Simulation summary

Compound  Space group  System  Method  Remark  Result
C5GeSi4Sn2  P3m1  neutral Va_Si defect (site 1 of 4), cell size N_atoms = 36  PBE  -  density of states within about 0.4 eV of the Fermi level 0.115 states/eV per atom
Mg6SeTe5  P31m  -  PBE  -  volume 33.1 Å³ per atom
Al2B3As2P3  Cm  -  PET-MAD-S 1.6+D3(BJ) (machine-learned potential)  -  bulk modulus 107 GPa
Ba4ICl7  Pm  -  r²SCAN  -  shear modulus (Hill average) 12.88 GPa; Young's modulus (Hill average) 34.17 GPa; highest zone-centre vibration of the computed cell 199.2 cm⁻¹; energy of mixing from BaCl2 and BaI2 in the Pnma structure 3.348 meV/atom; Poisson's ratio (Hill average) 0.327; longitudinal speed of sound in a polycrystal 3.489 km/s
Mo2S2SeTe  P3m1  Bi_Te defect, 1 out of 4  PBE+D3(BJ)  -  lattice constant a 3.240 Å; lattice constant c 12.78 Å; mean distance from the doped site to its 3 nearest neighbours 2.890 Å; change in volume per atom 0.067 %
PtCuAl3  P3m1  -  EAM (force field)  doubtful: it relaxed to a cell whose proportions differ from the given one's by over 8%; without LO-TO splitting  highest zone-center phonon frequency 332 cm⁻¹
Al2AsInSb2(010) surface  Cm  6.6 Å slab  PBE  -  surface energy 0.51 J/m²
Ga3InSe4  Cm  2D sheet, number of layers: 1  rev-vdW-DF2  -  mean electron effective mass 0.16 electron masses